Calculated properties

Compound & System & Functional & Remark & Core-level Zr 3d5/2 binding-energy shift (relative to the substrate's own line) [eV] \\
\hline
bare monoclinic ZrO2(-111) & surface Zr atom (bonded to 7 O, and to S of the adsorbate; 1.5 Å below the adsorbate-free surface's top heavy atom) beside reacted MeSH (split into CH3S (on Zr) and H (on O)), coverage 0.75 per nm² & HSE06 ΔSCF on r2SCAN+rVV10 geometries & its lab check passed, but had no case like this; other products may be lower; less sure for a transition metal in a compound & 0.03 \\